The metal atom (of those within 4 Å) whose 1s level changes most at an O vacancy (charge +2) in a-In-Zn-O (cation ratio In:Zn = 1:1) was studied in r²SCAN (remark: such values missed their lab check; a learned potential made the glass; some sites include a lasting rearrangement of the glass), where its average magnitude of C_Q(⁶⁷Zn) over 17 such Zn sites equals 39.3 MHz, its smallest absolute ⁶⁷Zn quadrupole coupling constant C_Q among 17 sites occupied by Zn equals 10.1 MHz, its largest absolute ⁶⁷Zn quadrupole coupling constant C_Q among 17 sites occupied by Zn equals 55.2 MHz, its ⁶⁷Zn NQCC (C_Q) magnitude scatter (1σ, N = 17 Zn sites) equals 15.7 MHz, its mean ⁶⁷Zn abs(C_Q), 7 sites bonded to 3 O equals 53.4 MHz and its mean ⁶⁷Zn abs(C_Q), 10 sites bonded to 4 O equals 29.5 MHz.

Within r2SCAN+rVV10, a shorted capacitor of polar (Pca21) Hf0.5Zr0.5O2 (001) between W(110) electrodes (8 cation planes thick, ordered alloy, bcc W strained to fit the film, abrupt single-domain model, polarization counted from cubic fluorite, with Ti in place of the metal of the electrode's first plane at its top interface, polarized away from the top interface) (remark: not checked against measurements) is found to have an out-of-plane electric field in the film (negative when opposite to the polarization) of 5.0 MV/cm.

Within DLPNO-CCSD(T)/CBS//B3LYP-D4 plus ωB97M-V/SMD solvation, the oxidation of the Si-Si bond in the silicon cluster model SiF$_{3}$-SiH$_{3}$ by aqueous H$_{2}$O$_{2}$/HCl (multi-step oxidation pathway, 3 extra explicit waters, 1 mol L⁻¹ pre-associated etchant) (remark: this method missed its lab check; the change with temperature is unreliable) is found to have a log10 of the Eyring rate constant per bond (s⁻¹) at 80 °C and 1 M preassociated etchant of 1.5.

Within optB88-vdW//rev-vdW-DF2, SiH$_{2}$(CH$_{3}$)$_{2}$* → SiH(CH$_{3}$)$_{2}$* + H* on W(110) (remark: not checked against measurements) is found to have a reaction energy E$_{rxn}$, non-interacting separate adsorbates of -0.23 eV.

An O atom (bonded to 2 In and 1 Zn; 3.57 Å from the defect) at an O vacancy (charge +2; the missing O was bonded to 1 In and 3 Zn; nearest metals Zn at 2.2 Å, In at 2.3 Å, Zn at 2.3 Å, Zn at 2.9 Å and Zn at 3.7 Å) in a-InGaZnO (In:Ga:Zn = 5:1:6) was studied in r²SCAN (remark: such values missed their lab check; a learned potential made the glass; includes a lasting rearrangement of the glass), where its NQCC C_Q for ¹⁷O equals 4.27 MHz and its η$_{Q}$ equals 0.64.

the aqueous equilibrium [Zr(C2O4)(H2O)6]²⁺ ⇌ [Zr(C2O4)(OH)(H2O)4]⁺ + H2O + H⁺ (ligand, in any protonation state: oxalate) was studied in DLPNO-CCSD(T)/CBS//B3LYP-D4 plus ωB97M-V/SMD solvation with no outer waters and a literature proton hydration energy (remark: the same calculation in ωB97M-V/SMD missed its lab check; the method's mean absolute error on like measurements is 4.4 log units), where its −log₁₀ K$_{a}$ (T = 25 °C) equals -4.3.

Within HSEsol, a substitutional Os dopant (OsGe) in diamond-cubic Ge (energetically preferred configuration in each charge state) is found to have a relaxation volume ΔV$_{rel}$ of the 0 charge state of -3.4 Å3, a rate of change of formation energy with (001) in-plane biaxial tensile strain at charge 0 of 21 meV/% and a strain derivative of the defect formation energy under uniaxial tension along [110], charge state 0 of 10 meV/%.

interstitial H near the interface of HfO2 on In-terminated InP(001) (0.5 Å into the amorphous HfO2 from interface 2, the lower cation-terminated (001) face of InP against HfO2, bonded to 1 H at charge +1, bonded to 1 Hf + 1 In at charge -1) was studied in HSE (remark: one site in one model; the defect moves or rebonds away from this site; a charge may be bound only by the small cell; this method missed its lab check), where its defect effective U parameter centered on charge state 0 equals -0.20 eV.

An In atom (bonded to 2 O at 2.15 to 2.21 Å and 2 As at 2.58 to 2.61 Å; 3.1 Å from the defect's centre; 0.6 Å into the In0.5Ga0.5As from the interface) at an O vacancy (charge +2; at the interface) in a stack of Al2O3 on cation-terminated In0.5Ga0.5As(001) was studied in HSE (remark: one small model of the interface; the alloy is an ordered stand-in), where its ground-state IAO charge of In equals 0.76 e.

F/H-terminated GaN(10-10) (F on every top Ga, H on every top N) in which 6.1 N nm⁻² have each been exchanged for 3 F (0.99 nm² slab cell) was studied in rev-vdW-DF2//r2SCAN+rVV10, where its modification-induced vacuum level shift, measured against the potential deep inside the slab equals 0.36 eV.

Be incorporated on the In sublattice (BeIn) in InAl$_{3}$P$_{4}$ (space group P-43m) (chemically ordered alloy) was studied in HSE, where its d$_{NN}$(Be–P) at q = -1 equals 2.23 Å and its off-center displacement of Be (charge state -1) equals 0.01 Å.

Within r2SCAN+rVV10, a gain peak (mostly the Sn-H stretch of SnH3 bonded to Ge) in the infrared difference spectrum (after less before, reacting groups only, field normal to the surface, 20 cm-1 line width) of the step SnH4(g) → SnH3* + H* (at neighbouring atoms of two dimers in one row (bare Ge and bare Ge)) on clean Si(001)-(2×1) surface (2.4 nm² per periodic cell) (remark: not checked against measurements; the product may have lower forms) is found to have an infrared intensity per cell of a single line as high as the gain peak of 28 km/mol.

An O atom (bonded to 2 Hf at 2.16 to 2.17 Å and 2 Zr at 2.26 to 2.28 Å; 2.7 Å from the defect's centre; 3.8 Å into the orthorhombic Hf0.5Zr0.5O2 from the electrode's outer plane that the polarization points towards) at interstitial Cl (1.5 Å into the orthorhombic Hf0.5Zr0.5O2 from the electrode's outer plane that the polarization points towards) in a stack of o-Hf$_{0.5}$Zr$_{0.5}$O$_{2}$ layer with TiN(111) contacts on both sides and a surplus of 5.6 O atoms per nm² was studied in r²SCAN (remark: one small model of the interface; the oxide has a head-to-head domain wall; includes a wider rearrangement of the stack; atoms move off their sites), where its O Bader charge (ground state) equals -1.35 e.

Within r2SCAN+rVV10, the removal of one surface atom as CCl2(g) on Cl-covered diamond(100) at 7.9 Cl atoms/nm², starting from the clean (2×1) symmetric-dimer surface (1.01 nm² slab cell) (remark: not checked against measurements; an upper bound; its electronic state is in doubt; r2SCAN+rVV10's magnetism here may be an artefact) is found to have a lowest-energy removal cost among the sites examined, any ligands taken off the surface of 8.16 eV.

Within RPBE//rev-vdW-DF2, adsorbed AlH(CH$_{3}$) on the Al-terminated (110) surface of Al$_{3}$Ti at a preadsorbed Al coverage of 17.1 atoms nm⁻² (slab cell with a surface area of 1.4 nm²) (remark: the same calculation in rev-vdW-DF2 missed its lab check on clean surfaces) is found to have an E$_{f}$ relative to Al(s) and CH$_{4}$(g) of 0.58 eV and a change in E$_{ads}$ with respect to the pristine surface (positive = less strongly bound) of 0.43 eV.

Within rev-vdW-DF2, the reaction Ru(chd)(CO)3* → Ru(chd)(CO)2* + CO* on Ru(10-15) precovered with 5.9 NH per nm² (1.69 nm² cell, chd: 1,3-cyclohexadiene) (remark: this method missed its lab check on clean surfaces' barriers; the layer rearranges into a higher form than its reference, and a lower one may exist; an adsorbed state may be short-lived; the search may have missed a lower arrangement of the layer) is found to have an energy barrier for the surface reaction from the adsorbed initial state of 0.20 eV.

Within RPBE on r2SCAN geometries, Ta_Nb in a-Ni$_{60}$Nb$_{40}$ (arithmetic mean over sites) (remark: not checked against measurements; a learned potential made the glass; only 2 sites gave a value) is found to have a substitution energy with bulk Ta and bulk Nb as reference states of -0.07 eV.

A Ga atom (neighbours O at 1.85, 1.85 and 1.89 Å; H at 1.57 Å; nearest metal Ga at 2.97 Å; 1.57 Å from the defect) at interstitial H (charge -1; as H on metal; nearest metals Ga at 1.6 Å, Ga at 1.8 Å, Ga at 2.8 Å, Ga at 2.8 Å and Ga at 3.0 Å) in a-Ga$_{2}$O$_{3}$ was studied in LAK ΔSCF on r2SCAN geometries (remark: not checked against measurements; a learned potential made the glass; usually not the lowest form at this charge; includes a lasting rearrangement of the glass; without the cell's charged background, about 0.2 eV higher per unit of positive charge), where its ΔE$_{B}$(Ga 2p) with respect to the pristine-film Ga average equals -0.13 eV.

the tetragonal polymorph of ZrO$_{2}$ (P42/nmc) with 6.25% of its cation sites taken by Ge and 6.25% by Ti (relaxed lattice parameters and positions (zero stress), one Zr$_{28}$Ge$_{2}$Ti$_{2}$O$_{64}$ SQS, no configurational averaging) was studied in r2SCAN+rVV10 (remark: this method missed its lab check), where its one third of the trace of the static dielectric tensor at fixed strain equals 43.3, its minimum principal value of the static relative permittivity tensor at fixed strain equals 18.7, its intermediate principal low-frequency dielectric constant at constant strain, ionic plus electronic equals 48.9 and its highest principal static k value at fixed strain equals 62.2.

Within HSE, substitutional N on an O site near the amorphous Al$_{2}$O$_{3}$/amorphous InGa$_{3}$Zn$_{2}$O$_{8}$ interface (interface 1, depth 2.5 Å into a-InGa$_{3}$Zn$_{2}$O$_{8}$, CN(Ga) = 2, CN(Zn) = 2) (remark: one site in one model; a metastable level; the glass itself may hold the carrier; includes a wider rearrangement of the stack; not converged with the cell's size; an unsure charge correction; this method missed its lab check; includes rebonding) is found to have an unrelaxed trap level (+1 → +2, initial-state geometry) above the valence band top of amorphous InGa$_{3}$Zn$_{2}$O$_{8}$ of 0.63 eV, a relaxation energy after the vertical transition from charge +1 to +2 of 1.84 eV and a mass-weighted structural difference between the equilibrium geometries in charge states +2 and +1 of 14.9 amu^½ Å.

Within HSE, Si incorporated on the Hf sublattice adjacent to W incorporated on the Hf sublattice (SiHf–WHf) in HfZrO$_{4}$ (space group Pc) (alloy with ordered site occupancies, energetically preferred defect structure taken separately for each charge) (remark: not checked against measurements) is found to have a formation energy relative to the unstrained crystal at -1.5% hydrostatic volume strain, charge +2, Fermi energy at the valence band edge of -101 meV, a change in defect formation energy at -1% strain under uniaxial stress along [100], charge state +2, Fermi level at the VBM of 109 meV and a change in defect formation energy at +1% strain under uniaxial stress along [100], charge state +2, Fermi level at the VBM of -133 meV.

Within r2SCAN on r2SCAN+rVV10 geometries, an N atom (bonded to 2 C and Si) of intact adsorbed SiH(NMe2)3 on hydroxylated monoclinic ZrO$_{2}$(-111) surface (4.5 bridging OH/nm²) (at a coverage of 0.75/nm²) (remark: a bond of the surface opens) is found to have a N Bader charge (ground state) of -1.56 e, a q$_{Bader}$(N) with the core hole (hole charge included) of -1.34 e and an adsorbate's uptake of Bader electrons in response to core ionisation (overstates the charge transfer) of 0.12.

Within r2SCAN+rVV10, the band of the O-H stretch of weakly hydrogen-bonded OH bonded to Si (the higher in wavenumber of 2 such; 2 modes per cell) at the reacting site before the step O-H* + Si(nPr)(OMe)3 → O-Si(OMe)3* + C3H8 on OH-terminated α-cristobalite SiO$_{2}$(101) with 4.9 single Si-OH groups per nm² (1.6 nm² per periodic cell) (remark: such values missed their lab check in r2SCAN+rVV10; rough for a hydrogen-bonded group) is found to have an anharmonic wavenumber ν̃_anh (Morse approximation) of 3582 1/cm.

Within LAK on r2SCAN geometries, an O atom (bonded to 3 In and 1 Ga; 3.84 Å from the defect) at an O vacancy (charge 0; the missing O was bonded to 2 Ga and 1 Zn; nearest metals Ga at 1.5 Å, Ga at 1.7 Å, Zn at 2.1 Å, Ga at 3.2 Å and In at 3.5 Å) in a-InGaZnO (In:Ga:Zn = 10:1:1) (remark: such values missed their lab check; a learned potential made the glass; it may ionize in a larger cell; the sign means little, as η is near 1) is found to have a NQCC C_Q for ¹⁷O of 2.24 MHz.

Be on Al's site in alpha-Al2O3 (space group R-3c) (charge 0, spin 1/2, about C1 symmetry, nucleus: Al with 6 O at 1.85 to 1.97 Å, 3.35 Å from the atom with the most spin) was studied in HSE, where its ²⁷Al quadrupolar coupling constant equals 1.81 MHz, its quadrupolar asymmetry parameter η$_{Q}$ equals 0.50, its Voronoi atomic spin population ρ equals 0.000 electrons, its atomic s spin population ρ$_{s}$ (PAW sphere) equals -0.001 electrons and its p-orbital spin population in the atom's PAW sphere equals -0.001 electrons.

Within binary-encounter-Bethe (BEB) theory on G0W0 levels//ωB97X-D3(BJ), gaseous BaMe2 (name: dimethylbarium) (remark: not checked against measurements; too low, as an outer core shell is left out) is found to have an ionization rate constant K$_{iz}$ for Maxwellian electrons at T$_{e}$ = 2 eV of 2.5e-15 m³/s, an ionization rate constant K$_{iz}$ for Maxwellian electrons at T$_{e}$ = 3 eV of 1.1e-14 m³/s, an ionization rate constant K$_{iz}$ for Maxwellian electrons at T$_{e}$ = 5 eV of 4.4e-14 m³/s and an ionization rate constant K$_{iz}$ for Maxwellian electrons at T$_{e}$ = 10 eV of 1.5e-13 m³/s.

Within PBEsol ΔSCF on r2SCAN+rVV10 geometries, a C atom (in CH3O; bonded to 3 H and O) of reacted MeOH (split into CH3O (on Si) and H (on C)) on 4H-SiC slab with a bare (11-20) face (at a coverage of 0.93/nm²) (remark: not checked against measurements; other products may be lower) is found to have a C 1s CLS (reference: C bonded to 3 H and O in gas-phase MeOH) of -1.45 eV.

An O atom (bonded to 2 Ga and 1 Zn; 2.66 Å from the defect) at an O vacancy holding one H (charge +1; as H on metal; the missing O was bonded to 1 In, 1 Ga and 1 Zn; nearest metals Ga at 1.9 Å, In at 2.1 Å, Zn at 2.2 Å, Ga at 3.5 Å and Zn at 3.6 Å) in a-InGaZnO (In:Ga:Zn = 1:4:1) was studied in r²SCAN (remark: such values missed their lab check; a learned potential made the glass), where its NQCC C_Q for ¹⁷O equals 4.81 MHz and its η$_{Q}$ equals 0.49.

Within DD-RSH-CAM, Au incorporated on the Mg sublattice (AuMg) in MgZn$_{7}$Se$_{8}$ (space group F-43m) (chemically ordered alloy) (remark: spin-orbit coupling matters here, and is left out; less sure for a partly filled d or f shell; this method missed its lab check) is found to have a donor level (1+/0) above E$_{v}$ of 0.41 eV, a donor level (1+/0) below E$_{c}$ of 2.79 eV, an acceptor level (0/1-) above E$_{v}$ of 1.18 eV and an acceptor level (0/1-) below E$_{c}$ of 2.02 eV.

An O atom (bonded to 3 Ga at 1.89 to 2.00 Å) in amorphous Ga-Zn oxide (Ga:Zn = 2:1) (defect-free, quenched sample 7) was studied in HSE06 on r2SCAN geometries (remark: such values missed their lab check; a learned potential made the glass), where its NQCC C_Q for ¹⁷O equals 5.88 MHz.

Within HSE, Pd incorporated on the Si sublattice (PdSi) in zinc-blende SiGe (space group F-43m) (an ordered alloy, charge -1, spin 1/2, about C1 symmetry, nucleus: Si with 4 Ge at 2.40 to 2.41 Å, 3.99 Å from the atom with the most spin, mean of 2 alike) (remark: not the lowest state that a search found; the ground state is unsure; sensitive to the k-mesh; rough, as it's sensitive to the k-mesh; the isotropic part lacks core polarization) is found to have a smallest-magnitude principal value of the ²⁹Si hyperfine tensor of -19.5 MHz, a middle principal silicon-29 HFC value by magnitude of -20.5 MHz and a largest-magnitude principal component of A(²⁹Si) of -29.1 MHz.

Within r2SCAN ΔSCF on r2SCAN+rVV10 geometries, an O atom (in C5CrO5; bonded to C; 2.4 Å above the adsorbate-free surface's top heavy atom; one of 4 alike) of the adsorbed product of the step Cr(CO)6 → Cr(CO)5* + CO on (0001) face of beta-Si$_{3}$N$_{4}$ bearing 6.0 NH$_{2}$ and 6.0 NH species per square nanometre (at a coverage of 0.67/nm²) (remark: its lab check passed, but had no case like this; the product may have lower forms; less sure, as electrons probably drifted into a level that the hole pulls down) is found to have an O 1s core ionization energy (relative to the vacuum level of the surface with no adsorbate, calibrated using one experimental peak) of 537.28 eV.